Computed values

Crystal  Symmetry  System  Theory  Remark  Result
BeCN2  I-4m2  +4.5% biaxial strain in the (001) plane, other dimensions held  r2SCAN  -  calculated band gap 4.34 eV
KSnAs  P3m1  -  PBEsol  -  elastic constant C13 14.49 GPa; elastic constant C33 38.48 GPa; elastic constant C44 12.48 GPa; Poisson's ratio (Hill average) 0.263; longitudinal speed of sound in a polycrystal 3.389 km/s; transverse speed of sound in a polycrystal 1.921 km/s
GaAlPSb  Pmm2  +2% biaxial strain in the (010) plane  r2SCAN  -  lowest optical phonon at the zone centre (negative if imaginary) 83.49 cm⁻¹; mean lattice thermal conductivity at 300 K 26.61 W/(m K); mean lattice thermal conductivity at 300 K with a single isotope of each element 27.38 W/(m K)
SrAl2C2  P-3m1  -  WC  without LO-TO splitting  top optical phonon 564 cm⁻¹
CsMgSb  P4/nmm  -  LDA (VWN)  -  hole mass (harmonic mean over directions) 0.511 m_e
Ba2Er2O5  C2/m  -  MACE-MPA-0 (machine-learned potential)  without LO-TO splitting  top optical phonon 500 cm⁻¹
HfCuZn2  F-43m  -  HSE12  -  calculated band gap 0.00 eV
SrNb2S6  C2/m  -  r2SCAN  -  hole mass (harmonic mean over directions) 0.720 m_e